Simulation summary

DFT (r2SCAN) gives an In atom (bonded to 4 O; to 5 O without the defect; 2.86 Å from the defect) at an O vacancy holding one H (charge +1; as H on metal; the missing O was bonded to 2 In, 1 Ga and 1 Zn; nearest metals Ga at 1.8 Å, Zn at 2.3 Å, In at 2.6 Å, In at 2.9 Å and In at 3.1 Å) in In-Ga-Zn oxide (amorphous, 3:1:1 metal atomic ratio) (remark: such values missed their lab check, which had only other elements; a learned potential made the glass) a C_Q (e²qQ/h) of ¹¹⁵In of -344 MHz and a quadrupolar asymmetry parameter η_Q of 0.55.
HSE06 on r2SCAN geometries predicts that an In atom (bonded to 5 O; to 6 O without the defect; 3.72 Å from the defect) at interstitial H (charge -1; as a hydroxyl; nearest metals Zn at 2.3 Å, In at 2.6 Å, Ga at 2.8 Å, In at 2.9 Å and Zn at 3.0 Å) in In-Ga-Zn oxide (amorphous, 5:1:3 metal atomic ratio) (remark: such values missed their lab check, which had only other elements; a learned potential made the glass; it may ionize in a larger cell; metals trap two of the electrons, and in HSE06 such forms are almost never as stable as charge +1) has a C_Q (e²qQ/h) of ¹¹⁵In of -295 MHz.
DFT (r2SCAN) gives an In atom (bonded to 5 O; 3.40 Å from the defect) at an O vacancy holding one H (charge +1; as H on metal; the missing O was bonded to 3 In and 1 Zn; nearest metals In at 2.1 Å, In at 2.2 Å, In at 2.5 Å, Zn at 2.7 Å and In at 3.6 Å) in amorphous In-Zn mixed oxide with a molar In-to-Zn ratio of 2:1 (remark: such values missed their lab check, which had only other elements; a learned potential made the glass; includes a lasting rearrangement of the glass) a C_Q (e²qQ/h) of ¹¹⁵In of 201 MHz and a quadrupolar asymmetry parameter η_Q of 0.40.
LAK on r2SCAN geometries gives an In atom (bonded to 6 O; 3.30 Å from the defect) at interstitial H (charge +1; as a hydroxyl; nearest metals In at 2.7 Å, In at 2.7 Å, In at 2.9 Å, Zn at 3.1 Å and In at 3.1 Å) in In-Ga-Zn oxide (amorphous, 10:1:1 metal atomic ratio) (remark: such values missed their lab check, which had only other elements; a learned potential made the glass) a C_Q (e²qQ/h) of ¹¹⁵In of -167 MHz.
LAK on r2SCAN geometries predicts that an In atom (bonded to 5 O; 2.84 Å from the defect) at interstitial H (charge +1; as a hydroxyl; nearest metals In at 2.4 Å, In at 2.7 Å, In at 2.7 Å, In at 2.8 Å and In at 2.8 Å) in amorphous In2O3 (remark: such values missed their lab check, which had only other elements; a learned potential made the glass) has a C_Q (e²qQ/h) of ¹¹⁵In of 182 MHz.
HSE06 on r2SCAN geometries gives an In atom (bonded to 5 O; to 6 O without the defect; 3.86 Å from the defect) at interstitial H (charge -1; as a hydroxyl; nearest metals Zn at 2.4 Å, Zn at 2.5 Å, In at 2.9 Å, Zn at 3.0 Å and In at 3.1 Å) in amorphous In-Zn oxide (In:Zn = 1:2) (remark: such values missed their lab check, which had only other elements; a learned potential made the glass; it may ionize in a larger cell; metals trap two of the electrons, and in HSE06 such forms are almost never as stable as charge +1; includes a lasting rearrangement of the glass) a C_Q (e²qQ/h) of ¹¹⁵In of 166 MHz.
LAK on r2SCAN geometries predicts that an In atom (bonded to 5 O; 3.81 Å from the defect) at interstitial H (charge -1; as H on metal; nearest metals Zn at 1.6 Å, Ga at 1.7 Å, Zn at 3.0 Å, Ga at 3.2 Å and In at 3.3 Å) in amorphous InGaZnO4 (cooled at 3 K/ps) (remark: such values missed their lab check, which had only other elements; a learned potential made the glass; usually not the lowest form at this charge) has a C_Q (e²qQ/h) of ¹¹⁵In of -250 MHz.
r2SCAN with semicore states predicts that an In atom (bonded to 6 O at 2.03 to 2.45 Å) in In-Ga-Zn oxide (amorphous, 2:1:3 metal atomic ratio) (melt-quench model no. 4, without defects) (remark: such values missed their lab check, which had only other elements; a learned potential made the glass) has a C_Q (e²qQ/h) of ¹¹⁵In of -352 MHz.